GaAl3As2Sb2 (R3m, no. 160), neutral antisite Ga on the Sb sublattice (next to 3 Al and 1 Ga), vs. pure elements, 32 atoms/cell / LAK (remark: doubtful: it includes the strain energy of another functional's geometry) / formation enthalpy: 1.49 eV
MnFeGa(110) surface (I4mm, no. 107), 7.3 Å thin film / PBEsol (remark: doubtful: the cells may be in different spin or electronic states, so their differences needn't come from the stated change) / magnetic moment per atom: 0.41 Bohr magnetons per atom
In2NAs (Pmc21), (110) surface, 16.9 Å film / HSE06 / calculated direct band gap: 0.685 eV
Na2ZnPH (P21/m), (100) surface, 12.0 Å film / vdW-DF3-opt1 / calculated direct band gap: 0.835 eV
Mg6ZnIn2 (P-62m), Cu substituting for Mg (12-fold site), 1 in 18 / r2SCAN / density of states N(E) averaged over approximately E_F ± 0.4 eV: 0.366 states/eV per atom
RuCoAl (F-43m, no. 216) / r2SCAN / lattice parameter along the a axis: 5.717 Å
Ga6Al2Se5S3 (P3m1, no. 156), neutral vacancy on the Se sublattice (site 4 of 5), vs. pure elements, 48 atoms/cell / rVV10 / formation enthalpy: 2.42 eV
Ga5Al3As8 (R3m, no. 160), neutral antisite Al on the As sublattice (site 6 of 8), 48-site supercell / r2SCAN / average outward movement of the atoms coordinating the defect site: 0.076 Å / largest atomic shift in the host crystal: 0.101 Å
In2GaAlSe6(001) surface (C2/c, no. 15), 7.9 Å thin film / PBEsol / VBM depth below vacuum: 5.65 eV
ZrV2Ga4 (I4/mmm, no. 139) / rev-vdW-DF2 / density of states N(E) averaged over approximately E_F ± 0.4 eV: 0.487 states/eV per atom
RbTaSBr4 (C2, no. 5), neutral O interstitial defect, vs. pure elements, 28 atoms/cell / HSE06+D3(BJ) (remark: doubtful: it includes the strain energy of another functional's geometry) / formation enthalpy: -1.06 eV
Ti2InN MAX phase, Be replacing In, 1 out of 8 / HSE06 (remark: doubtful: the k-mesh, or the interpolation on it, may be too coarse) / density of states N(E) averaged over approximately E_F ± 0.4 eV: 0.372 states/eV per atom
Y8CTe4Se3 (R-3m, no. 166), neutral antisite C on the Se sublattice, 32-site supercell / HSE06 / density of states N(E) averaged over approximately E_F ± 0.4 eV: 0.286 states/eV per atom
Mg6La2Ge3(10-10) surface (P-62m, no. 189), 14.2 Å thin film / r2SCAN+SOC / calculated energy gap: 0.00 eV
Mg4SnSiO8 (P3m1) / HSE06 / calculated widest DOS gap near the Fermi level E_F: 4.841 eV / calculated energy gap between occupied and unoccupied states: 4.841 eV
Sr2Pt4AlSi3 (P-4m2, no. 115), neutral vacancy on the Pt sublattice (site 1 of 3), vs. pure elements, 30 atoms/cell / r2SCAN / formation enthalpy: 1.84 eV
Ta5MoN6 (P31m, no. 157), neutral H interstitial defect, vs. pure elements, 36 atoms/cell / HSE06 (remark: doubtful: it includes the strain energy of another functional's geometry) / formation enthalpy: 1.18 eV
GaAlN2(010) surface (Pna21, no. 33), 15.7 Å thin film / CHGNet 0.3.0 (machine-learned potential) / surface energy: 1.36 J/m²
VFe2Pt3, (110) slab, film thickness ca. 8 Å, Miller indices {110} in the underlying tetragonal lattice, Co substitution at the outermost Fe positions / PBEsol (remark: doubtful) / workfunction: 4.92 eV
LaRuIrB2(100) surface (I-4m2, no. 119), 5.9 Å thin film / r2SCAN+SOC / surface energy: 2.20 J/m²
TiCuB (Cmcm), (001) surface, 6.0 Å film / PBEsol / surface energy: 3.11 J/m²
Co4Ni5(100) surface (I4/mmm, no. 139), 14.7 Å thin film / PBEsol / surface energy: 2.82 J/m²
L12 NbIr3, Co replacing Ir, with 16.7% cobalt / MS-B86bl / density of states N(E) averaged over approximately E_F ± 0.4 eV: 0.481 states/eV per atom
Pb4Cd3S5Te2 (P1, no. 1), neutral vacancy on the S sublattice (site 4 of 5), vs. pure elements, 28 atoms/cell / MACE-MPA-0 (machine-learned potential) / formation enthalpy: 1.83 eV